Computed values

HSE06 on r2SCAN geometries predicts that a Zn atom (bonded to 4 O; 3.14 Å from the defect) at interstitial H (charge +1; as a hydroxyl; nearest metals Ga at 2.3 Å, Zn at 2.3 Å, Ga at 2.6 Å, Ga at 2.7 Å and Ga at 2.8 Å) in amorphous Ga-Zn-O with Ga:Zn = 5:1 (remark: such values missed their lab check; a learned potential made the glass; includes a lasting rearrangement of the glass) has a C_Q (e²qQ/h) of ⁶⁷Zn of 13.4 MHz.

r2SCAN predicts that a Zn atom (bonded to 4 O; 2.35 Å from the defect) at interstitial H (charge +1; as a hydroxyl; nearest metals Zn at 2.4 Å, Zn at 2.4 Å, Zn at 2.6 Å, Zn at 2.6 Å and In at 2.6 Å) in amorphous In-Zn oxide (In:Zn = 1:3) (remark: such values missed their lab check; a learned potential made the glass) has a C_Q (e²qQ/h) of ⁶⁷Zn of -18.4 MHz and an EFG asymmetry parameter η of 0.40.

r2SCAN gives a Zn atom (bonded to 5 O; 2.86 Å from the defect) at an O vacancy with one H 2.7 Å away (charge -1; as H on metal; the missing O was bonded to 1 In and 2 Zn; the metals nearest to the vacant site are Zn at 1.2 Å, Zn at 1.8 Å, In at 2.3 Å, Ga at 2.9 Å and Ga at 2.9 Å) in amorphous InGaZnO4 (remark: such values missed their lab check; a learned potential made the glass; metals trap two of the electrons, and in HSE06 such forms are almost never as stable as charge +1) a C_Q (e²qQ/h) of ⁶⁷Zn of -14.1 MHz and an EFG asymmetry parameter η of 0.80.

LAK on r2SCAN geometries predicts that a Zn atom (bonded to 6 O; 4.00 Å from the defect) at interstitial H (charge -1; as H on metal; nearest metals Ga at 1.6 Å, Zn at 1.9 Å, Ga at 3.0 Å, Ga at 3.3 Å and Ga at 3.6 Å) in amorphous Ga-Zn oxide (Ga:Zn = 2:1) (remark: such values missed their lab check; a learned potential made the glass; usually not the lowest form at this charge; includes a lasting rearrangement of the glass) has a C_Q (e²qQ/h) of ⁶⁷Zn of -23.7 MHz.

LAK on r2SCAN geometries predicts that a Zn atom (bonded to 5 O; 3.44 Å from the defect) at an O vacancy holding two H (charge 0; as two H on metals; the missing O was bonded to 4 Zn; nearest metals Zn at 1.9 Å, Zn at 1.9 Å, Zn at 1.9 Å, Zn at 2.2 Å and Ga at 3.5 Å) in amorphous 5:1:6 indium-gallium-zinc oxide (remark: such values missed their lab check; a learned potential made the glass) has a C_Q (e²qQ/h) of ⁶⁷Zn of -7.1 MHz.

LAK on r2SCAN geometries predicts that a Zn atom (bonded to 4 O; 2.53 Å from the defect) at interstitial H (charge +1; as a hydroxyl; nearest metals Zn at 2.5 Å, Zn at 2.5 Å, In at 2.6 Å, Zn at 2.9 Å and Zn at 2.9 Å) in amorphous In-Zn oxide (In:Zn = 1:1) (remark: such values missed their lab check; a learned potential made the glass) has a C_Q (e²qQ/h) of ⁶⁷Zn of -23.6 MHz.

r2SCAN with semicore states gives a Zn atom (bonded to 4 O at 1.93 to 1.99 Å) (the higher in coupling of 2 such) in amorphous Ga-Zn-O with Ga:Zn = 1:5 (defect-free quenched configuration #4) (remark: such values missed their lab check; a learned potential made the glass) a C_Q (e²qQ/h) of ⁶⁷Zn of 23.5 MHz.

r2SCAN predicts that a Zn atom (with a share of the trapped electrons; neighbours O at 1.96, 2.03 and 2.24 Å; nearest metal Zn at 2.52 Å; 1.94 Å from the defect) at an O vacancy holding one H (charge -1; as H on metal; the missing O was bonded to 1 In and 3 Zn; nearest metals Zn at 1.7 Å, Zn at 1.9 Å, In at 2.1 Å, Zn at 2.6 Å and Zn at 2.9 Å) in amorphous In-Zn oxide (In:Zn = 1:5) (remark: such values missed their lab check; a learned potential made the glass; it may ionize in a larger cell; metals trap two of the electrons, and in HSE06 such forms are almost never as stable as charge +1) has a C_Q (e²qQ/h) of ⁶⁷Zn of 18.2 MHz and an EFG asymmetry parameter η of 0.55.

LAK on r2SCAN geometries predicts that a Zn atom (bonded to 4 O; to 5 O without the defect; 3.34 Å from the defect) at interstitial H (charge -1; as H on metal; nearest metals Zn at 1.7 Å, In at 2.1 Å, In at 3.0 Å, Zn at 3.3 Å and In at 3.9 Å) in amorphous In-Zn-O with In:Zn = 2:1 (remark: such values missed their lab check; a learned potential made the glass; usually not the lowest form at this charge) has a C_Q (e²qQ/h) of ⁶⁷Zn of 27.7 MHz.

LAK on r2SCAN geometries gives a Zn atom (neighbours O at 2.02, 2.03, 2.05, 2.08 and 2.12 Å; nearest metal Zn at 2.92 Å; 3.69 Å from the defect) at interstitial H (charge +1; as a hydroxyl; nearest metals In at 2.7 Å, Zn at 2.7 Å, In at 2.8 Å, In at 2.9 Å and In at 3.2 Å) in amorphous In-Zn oxide (In:Zn = 5:1) (remark: such values missed their lab check; a learned potential made the glass; includes a lasting rearrangement of the glass) a C_Q (e²qQ/h) of ⁶⁷Zn of 20.2 MHz and an EFG asymmetry parameter η of 0.27.

LAK on r2SCAN geometries predicts that a Zn atom (bonded to 4 O; 3.25 Å from the defect) at an O vacancy (charge 0; the missing O was bonded to 2 In and 1 Zn; nearest metals In at 1.6 Å, Zn at 1.6 Å, In at 2.1 Å, Zn at 2.9 Å and Zn at 3.2 Å) in amorphous In-Zn oxide (In:Zn = 1:2) (remark: such values missed their lab check; a learned potential made the glass) has a C_Q (e²qQ/h) of ⁶⁷Zn of -21.1 MHz.

r2SCAN gives a Zn atom (bonded to 4 O; 3.82 Å from the defect) at an O vacancy holding two H (charge 0; as two H on metals; the missing O was bonded to 1 Ga and 3 Zn; nearest metals Zn at 2.0 Å, Ga at 2.2 Å, Zn at 2.3 Å, Zn at 2.3 Å and Ga at 3.3 Å) in amorphous Ga-Zn-O with Ga:Zn = 1:2 (remark: such values missed their lab check; a learned potential made the glass) a C_Q (e²qQ/h) of ⁶⁷Zn of -16.7 MHz and an EFG asymmetry parameter η of 0.49.

LAK on r2SCAN geometries predicts that a Zn atom (bonded to 3 O at 1.83 to 2.10 Å) in amorphous 1:3:6 indium-gallium-zinc oxide (defect-free quenched configuration #8) (remark: such values missed their lab check; a learned potential made the glass; the sign means little, as η is near 1) has a C_Q (e²qQ/h) of ⁶⁷Zn of 50.1 MHz.

r2SCAN with semicore states predicts that a Zn atom (bonded to 3 O at 1.87 to 1.90 Å) in amorphous 3:1:1 indium-gallium-zinc oxide (defect-free quenched configuration #5) (remark: such values missed their lab check; a learned potential made the glass) has a C_Q (e²qQ/h) of ⁶⁷Zn of 55.9 MHz.

r2SCAN predicts that a Zn atom (bonded to 4 O; 3.48 Å from the defect) at an O vacancy holding one H (charge +1; as H on metal; the missing O was bonded to 1 In, 1 Ga and 2 Zn; nearest metals Zn at 1.8 Å, Zn at 1.9 Å, In at 2.2 Å, Ga at 2.3 Å and Zn at 3.4 Å) in amorphous 2:1:3 indium-gallium-zinc oxide (remark: such values missed their lab check; a learned potential made the glass) has a C_Q (e²qQ/h) of ⁶⁷Zn of 16.5 MHz and an EFG asymmetry parameter η of 0.15.

HSE06 on r2SCAN geometries predicts that a Zn atom (bonded to 4 O; 3.84 Å from the defect) at an O vacancy (charge 0; the missing O was bonded to 3 Ga; nearest metals Ga at 1.5 Å, Ga at 1.9 Å, Ga at 2.1 Å, Zn at 3.2 Å and Zn at 3.6 Å) in amorphous Ga-Zn-O with Ga:Zn = 1:1 (remark: such values missed their lab check; a learned potential made the glass; includes a lasting rearrangement of the glass; the sign means little, as η is near 1) has a C_Q (e²qQ/h) of ⁶⁷Zn of -30.2 MHz.

LAK on r2SCAN geometries gives a Zn atom (bonded to 4 O; 3.64 Å from the defect) at interstitial H (charge +1; as a hydroxyl; nearest metals In at 2.6 Å, In at 2.7 Å, In at 2.7 Å, Ga at 2.8 Å and In at 3.0 Å) in amorphous In-Ga-Zn oxide (In:Ga:Zn = 3:2:1) (remark: such values missed their lab check; a learned potential made the glass) a C_Q (e²qQ/h) of ⁶⁷Zn of 23.2 MHz.

LAK on r2SCAN geometries gives a Zn atom (bonded to 4 O; 3.45 Å from the defect) at an O vacancy (charge 0; the missing O was bonded to 1 In, 1 Ga and 2 Zn; nearest metals Ga at 1.5 Å, Zn at 1.7 Å, Zn at 2.1 Å, In at 2.4 Å and Zn at 3.4 Å) in amorphous In-Ga-Zn oxide (In:Ga:Zn = 4:2:3) (remark: such values missed their lab check; a learned potential made the glass) a C_Q (e²qQ/h) of ⁶⁷Zn of 7.0 MHz.

LAK on r2SCAN geometries predicts that a Zn atom (bonded to 4 O; 3.64 Å from the defect) at an O vacancy holding one H (charge +1; as H on metal; the missing O was bonded to 2 Ga and 1 Zn; nearest metals Ga at 1.8 Å, Zn at 2.2 Å, Ga at 2.9 Å, Zn at 3.1 Å and Zn at 3.2 Å) in amorphous In-Ga-Zn oxide (In:Ga:Zn = 1:1:2) (remark: such values missed their lab check; a learned potential made the glass; includes a lasting rearrangement of the glass; the sign means little, as η is near 1) has a C_Q (e²qQ/h) of ⁶⁷Zn of 9.2 MHz.

LAK on r2SCAN geometries gives a Zn atom (bonded to 4 O; 2.86 Å from the defect) at an O vacancy holding two H (charge +2; as one H on metal and a hydroxyl; the missing O was bonded to 1 Ga and 3 Zn; nearest metals Zn at 1.8 Å, Zn at 1.9 Å, Ga at 2.2 Å, Zn at 2.9 Å and Ga at 3.3 Å) in amorphous 1:3:2 indium-gallium-zinc oxide (remark: such values missed their lab check; a learned potential made the glass) a C_Q (e²qQ/h) of ⁶⁷Zn of 15.8 MHz.

HSE06 on r2SCAN geometries predicts that a Zn atom (bonded to 4 O; 3.08 Å from the defect) at interstitial H (charge +1; as a hydroxyl; nearest metals Ga at 2.3 Å, In at 2.5 Å, In at 2.5 Å, Ga at 2.6 Å and Ga at 2.8 Å) in amorphous 1:4:1 indium-gallium-zinc oxide (remark: such values missed their lab check; a learned potential made the glass) has a C_Q (e²qQ/h) of ⁶⁷Zn of 17.7 MHz.

r2SCAN predicts that a Zn atom (bonded to 4 O; 3.41 Å from the defect) at an O vacancy holding two H (charge 0; as two H on metals; the missing O was bonded to 2 In, 1 Ga and 1 Zn; nearest metals Zn at 2.1 Å, In at 2.2 Å, Ga at 2.3 Å, In at 2.4 Å and In at 3.3 Å) in amorphous 1:2:1 indium-gallium-zinc oxide (remark: such values missed their lab check; a learned potential made the glass) has a C_Q (e²qQ/h) of ⁶⁷Zn of 15.5 MHz and an EFG asymmetry parameter η of 0.77.

LAK on r2SCAN geometries gives a Zn atom (neighbours O at 1.87, 1.87 and 1.99 Å; nearest metal Zn at 2.86 Å; 2.24 Å from the defect) at an O vacancy (charge +2; the missing O was bonded to 1 In, 2 Ga and 1 Zn; nearest metals In at 1.9 Å, Ga at 2.2 Å, Zn at 2.2 Å, Ga at 2.3 Å and Zn at 2.9 Å) in amorphous 2:1:1 indium-gallium-zinc oxide (remark: such values missed their lab check; a learned potential made the glass) a C_Q (e²qQ/h) of ⁶⁷Zn of 47.8 MHz and an EFG asymmetry parameter η of 0.69.